Calculated properties

amorphous SiO2 with 4.1 OH per nm², band of the Si-O stretch of OH bonded to Hf and Si (one mode per cell) at the reacting site before the step (O)2HfCl2* + H2O → (O)2HfCl(OH)* + HCl (earlier: HfCl4 binds at O-H and loses Cl as HCl, then the grafted group loses Cl as HCl to another O-H), 1.5 nm² cell
functional: r2SCAN+rVV10
remark: one small patch, and a learned potential made the glass
average length of the bonds undergoing the stretching vibration: 1.682 angstrom
bond-projected interatomic force constant in Cartesian coordinates: 17.6 eV/Å²